Task: estimate the rev-vdW-DF2 result for an R-type MoS2 homobilayer switching from AbA BcB to AbA CaC stacking by interlayer sliding (compressive normal stress of 8 GPa across the layers, letters run bottom to top, capital letters denote anions) (remark: not checked against measurements).
Answer: lattice parameter fixed to that of the isolated monolayer 3.163 Å, change in the vacuum-to-vacuum electric potential difference, top minus bottom 288.6 mV, 2D switchable OOP polarization (half the absolute change in dipole moment per area) 1.277 pC/m, 2D elastic stiffness c11 (single layer) 137.9 N/m and 2D elastic stiffness c12 (single layer) 32.2 N/m

Q: What does rev-vdW-DF2 give for few-layer WS2 (N = 4) with AbA BaB AbA BaB stacking order (stacking sequence read from the bottom up, capital letters denote anions) (remark: not checked against measurements)?
A: The lattice parameter fixed to that of the isolated monolayer is 3.170 Å, the interlayer binding energy per interface is 22.83 meV/Å², the electrostatic potential offset between vacuum plateaus (top minus bottom) is 0.0 mV and the out-of-plane 2D polarisation (positive upwards) is 0.000 pC/m.

Q: What does optB86b-vdW give for a 5-layer stack of BN in Ab Ca Ab Bc Cb stacking (stacking sequence read from the bottom up, capital letters denote anions) (remark: not checked against measurements)?
A: The lattice parameter fixed to that of the isolated monolayer is 2.510 Å, the interlayer binding energy per interface is 25.49 meV/Å², the electrostatic potential offset between vacuum plateaus (top minus bottom) is 150.4 mV and the out-of-plane 2D polarisation (positive upwards) is 1.332 pC/m.

Q: What does LDA give for bilayer α-In2Se3 (tetrahedral sides facing each other) sliding from AcBbA BcCaB to AcBbA CaAbC stacking (+2% in-plane biaxial strain, sites labeled bottom to top, uppercase for anions and lowercase for cations) (remark: not checked against measurements; a layer's own planes slip at some shifts, so it may keep its form only by symmetry)?
A: The lattice constant (fixed at the monolayer value under this strain) is 4.061 Å, the change in the vacuum-to-vacuum electric potential difference, top minus bottom is -0.7 mV, the 2D switchable OOP polarization (half the absolute change in dipole moment per area) is 0.003 pC/m and the τ_max for interlayer sliding is 387 MPa.

Q: What does rev-vdW-DF2 give for a 4-layer MoSe2 vdW stack with AbA/BcB/CaC/AcA interlayer registry (stacking sequence read from the bottom up, capital letters denote anions) (remark: not checked against measurements)?
A: The lattice parameter fixed to that of the isolated monolayer is 3.294 Å, the interlayer binding energy per interface is 22.74 meV/Å², the electrostatic potential offset between vacuum plateaus (top minus bottom) is -110.2 mV and the out-of-plane 2D polarisation (positive upwards) is -0.976 pC/m.

Task: estimate the optB86b-vdW result for a 5-layer stack of WSe2 in AbA CaC AbA BaB AbA stacking (stacking sequence read from the bottom up, capital letters denote anions) (remark: not checked against measurements).
Answer: lattice parameter fixed to that of the isolated monolayer 3.297 Å, interlayer binding energy per interface 25.13 meV/Å², electrostatic potential offset between vacuum plateaus (top minus bottom) -0.1 mV and out-of-plane 2D polarisation (positive upwards) -0.001 pC/m